DFT results

Formula & Case & Theory & Remark & Segregation energy from layer 9 to layer 6, negative if favorable [eV] & Segregation energy from the ninth atomic layer to the top atomic layer, with that site's H gone to the gas as ½ H2 (negative if favourable) [eV] \\
\hline
H-terminated Si(001)-(2×1) under +3.0% biaxial strain & neutral Sb atom on Si's site, 2.51 nm² simulation cell & HSE06-D3(BJ)//r2SCAN+rVV10 & r2SCAN+rVV10 missed its lab check; its electronic state is in doubt & -0.03 & -0.80 \\